Computed values

According to r2SCAN meta-GGA, neutral $\mathrm{v_{O}}$ (3-fold site) in PdAgO$_{3}$ (Cmmm, #65) (simulation box of 30 atoms) (remark: doubtful: the average over energy may be far from the value at the Fermi level itself, and can even change the other way) has an average DOS within approximately ±0.4 eV of the Fermi level of 0.393 states/eV per atom.